Calculated properties

## TiS3 (space group P21/m), Y substituting for Ti, 1 in 8
HSE06+D3(BJ) results
substitution energy: -0.04 eV

## monoclinic PoHgSe2 (space group C2/m), nanosheet, 2 monolayers
revTPSS results
remark: doubtful
electron effective mass: 0.38 m_0

## trigonal Co2NiCu3(11-20) surface (space group P3m1), 3.7 Å thick film
SevenNet-0 (machine-learned potential) results
surface energy σ: 1.93 J/m^2

## orthorhombic Ca2TiNi3As4 (space group C222)
PBEsol results
density of states N(E) averaged over approximately EF ± 0.4 eV: 0.492 states/eV per atom

## RbTl2F7 (space group Cmmm)
PET-MAD-S 1.6 (machine-learned potential) results
formation energy from the elements: -2.29 eV atom⁻¹

## TiAl3-type Pd3In (space group I4/mmm), Sc substituting for Pd (site 2 of 2), 1 in 24
r2SCAN results
density of states N(E) averaged over approximately EF ± 0.4 eV: 0.392 states/eV per atom

## trigonal RhCo2Ni(11-20) surface (space group P3m1), 3.8 Å thick film
HSE06 results
density of states N(E) averaged over approximately EF ± 0.2 eV: 0.271 states/eV per atom
spin polarisation of the electronic states near the Fermi level: -28.56 %
maximum spin magnetic moment on a single atom: 2.241 μB

## orthorhombic Pb4SnTe5(1 0 0) surface (space group Immm), 9.1 Å thick film
HSE06 results
EA: 3.63 eV

## monoclinic Nb2W2Mo3(0 0 1) surface (space group C2/m), 21.1 Å thick film
r2SCAN results
work function: 3.78 eV

## tetragonal Pu2Ni2In(1 0 0) surface (space group P4/mbm), 10.6 Å thick film
HSEsol results
remark: not the ground state
work function: 3.02 eV

## monoclinic SnGe (space group Cm), neutral Ge on the Sn site (next to 3 Ge and 1 Sn), 36 atoms per supercell
PBEsol results
density of states N(E) averaged over approximately EF ± 0.4 eV: 0.113 states/eV per atom

## tetragonal AgGaO2 (space group I-42d)
HSE06 results
calculated band gap: 1.63 eV
expt.: AgGaO2 (β, cristobalite type): band gap = 2.18 eV

## cubic spinel ZnGa2O4, Nb substitutional on Zn, on 1 of 4 sublattice sites
PBEsol+DMFT results
largest long-lived d-shell local moment in the paramagnetic state: 1.862 μB
largest instantaneous d-shell magnetic moment: 2.081 μB

## tetragonal MgLaCoAl2 (space group P4/mmm), neutral Al on the La site, 30 atoms per supercell
r2SCAN results
density of states N(E) averaged over approximately EF ± 0.4 eV: 0.485 states/eV per atom

## tetragonal Mg3Sc2Au2Zn (space group P-4m2), Ga substitutional on Zn, on 1 of 4 sublattice sites
MS-B86bl results
density of states N(E) averaged over approximately EF ± 0.4 eV: 0.453 states/eV per atom

## monoclinic Co4As3PS4 (space group Cm)
PBEsol results
formation energy from the elements: -0.59 eV atom⁻¹